Simulation summary

alpha-rhodium(III) oxide, (0001) surface plane, 7.0-Å-thick slab by WC -> surface energy 1.6 J/m²
beta-tin nitride, (0001) surface plane, 8.6-Å-thick slab by r2SCAN+D3(BJ)+SOC (remark: doubtful: it includes the strain energy of another functional's geometry) -> surface energy 2.0 J/m²
NbSiC2 (#160), (11-20) surface plane, 6.4-Å-thick slab by PBE (remark: doubtful: it includes the strain energy of another functional's geometry) -> surface energy 1.7 J/m²
TiSiGe (#22), (110) surface plane, 8.5-Å-thick slab by PET-OMat-S (machine-learned potential) -> surface energy 1.8 J/m²
HfTaNbC3 (Imm2), (100) surface, 9.5 Å film by PET-MAD-S 1.6 (machine-learned potential) -> surface energy 3.7 J/m²
L11 NiCu, (11-20) surface plane, 3.7-Å-thick slab by PBEsol -> surface energy 2.4 J/m²
SrCd2P2 (#164), (0001) surface plane, 14.6-Å-thick slab by PBE -> surface energy 0.4 J/m²
half-Heusler HfNiSi, (110) surface plane, 6.1-Å-thick slab by PET-OMat-S (machine-learned potential) -> surface energy 2.2 J/m²
Co3Ag (Pmmn), (100) surface, 8.2 Å film by PBEsol -> surface energy 1.9 J/m²
VTaO4 (#65), (010) surface plane, 13.3-Å-thick slab by PBEsol -> surface energy 0.6 J/m²
PdAu (#129), (110) surface plane, 8.1-Å-thick slab by PBE -> surface energy 1.3 J/m²
YFe2Si2 (#139), (100) surface plane, 5.9-Å-thick slab by PBE (remark: doubtful: it includes the strain energy of another functional's geometry) -> surface energy 2.4 J/m²
Pd5PtGe3 (#38), (010) surface plane, 11.5-Å-thick slab by PET-OMAD-S (machine-learned potential) -> surface energy 1.5 J/m²
lithium metagermanate (Li2GeO3) (#36), (100) surface plane, 14.4-Å-thick slab by WC (remark: doubtful: it includes the strain energy of another functional's geometry) -> surface energy 0.7 J/m²
K2NiF4-type Sr2FeO4, (001) surface plane, 12.4-Å-thick slab by PET-OMat-S (machine-learned potential) -> surface energy 0.5 J/m²
ordered Sn0.5Si0.5O2 (#31), (100) surface plane, 9.0-Å-thick slab by MACE-MPA-0 (machine-learned potential) -> surface energy 1.1 J/m²
LaNiGa2 (#65), (100) surface plane, 6.4-Å-thick slab by PBE -> surface energy 1.1 J/m²
zincblende indium phosphide (#216), (110) surface plane, 10.5-Å-thick slab by MACE-MPA-0 (machine-learned potential) -> surface energy 0.6 J/m² [experiment: surface energy = 0.86 J/m² (single crystal, (110) face, indentation bend fracture)]
ordered Zr0.5Ti0.5O2 (#31), (100) surface plane, 7.8-Å-thick slab by r2SCAN -> surface energy 0.5 J/m²
Co3Cu (#139), (100) surface plane, 7.0-Å-thick slab by PBEsol -> surface energy 2.5 J/m²
Rb4HCl3 (#123), (110) surface plane, 16.1-Å-thick slab by LDA (remark: doubtful: it includes the strain energy of another functional's geometry) -> surface energy 0.2 J/m²
rock-salt TiN (Fm-3m), (001) surface, 8.5 Å film by PBE -> surface energy 1.3 J/m²
ordered AlP0.5As0.5 (#31), (100) surface plane, 5.9-Å-thick slab by LDA (remark: doubtful: it includes the strain energy of another functional's geometry) -> surface energy 1.0 J/m²
ordered Mg0.5Zn0.5Se (#166), (10-10) surface plane, 5.5-Å-thick slab by PBEsol -> surface energy 0.4 J/m²